DFT results

At the r²SCAN level, LiAuF₂ in R-3m shows a cell volume per atom of 11.9 Å^3/atom.
At the MACE-MPA-0 (machine-learned potential) level, Ca2Al3 in Immm shows a formation energy from the elements of -0.26 eV per atom.
According to GGA-PBEsol, Co₃RhSi₈ in Pm-3m has a formation energy from the elements of -0.57 eV per atom.
According to GGA-PBEsol, Ru₂Ni in I4/mmm has a C13 of 217.9 GPa, a C33 of 390.8 GPa, a C44 of 188.6 GPa, a polarization-averaged intraband plasma energy of 6.711 eV, an intraband plasma frequency ωp (E ∥ ab) of 7.294 eV and an unscreened plasma frequency along c of 5.357 eV.
At the DFT-LDA level, Co₂InGe₂ in P-3m1 shows a cell volume per atom of 14.5 Å^3/atom.
At the r2SCAN+D3(BJ) level, Li3TaSe2Te2 in Cmm2 (+1.5% uniaxial strain along [010]) shows a strain energy per atom of 0.292 meV per atom and a stress along the uniaxial loading direction (positive for tension) of 0.197 GPa.
At the GGA-PBEsol level, Ba₂MnTeO₆ in Fm-3m (remark: not the ground state) shows a lowest zone-center optical phonon frequency (negative if imaginary) of 104.3 1/cm.
According to optB88-vdW, AgCu₂Ga in P-6m2 has a calculated band-gap energy of 0.00 eV.
At the HSE level, Ca₂MgTe₃ in P-3m1 shows a calculated direct band gap of 3.193 eV.
According to WC, CaYCuGa in F-43m has a formation energy from the elements of -0.34 eV per atom.
According to r2SCAN+SOC, ordered Al₀.₅In₀.₅Se in Cm has a cell volume per atom of 23.4 Å^3/atom.
According to PET-OMat-S (machine-learned potential), SrLaPd₂Sb₂ in P-3m1 has a cell volume per atom of 26.8 Å^3/atom.
According to optPBE-vdW, BeHg₂TeSe₂ in Cmc2₁ has a calculated band-gap energy of 0.25 eV.
At the GFN1-xTB (tight binding) level, Pb₃HgSe₂Te₂ in R-3m (remark: without LO-TO splitting) shows a highest phonon wavenumber at q = 0 (without LO–TO splitting) of 186 1/cm.
At the evGW0@r2SCAN level, KAu₂PSe₄ in I222 (at p = 1.5 GPa) shows a calculated band-gap energy of 1.96 eV.
At the DFT-LDA level, Pd₃Cu₂Ag in P-3m1 shows a cell volume per atom of 13.5 Å^3/atom.